Computed values

Within HSE06, a substitutional copper impurity at the palladium site (Cu_Pd) (site 5 of 7) in Pd13Ag3 in Amm2 (1 out of 26) (remark: doubtful: it includes the strain energy of another functional's geometry) is found to have a substitution energy of -0.26 eV.
A substitutional copper impurity at the manganese site (Cu_Mn) in Mn2Ga5 in P4/mbm (1 out of 12) was studied in PET-OMat-S (machine-learned potential), where its substitution energy equals 0.70 eV.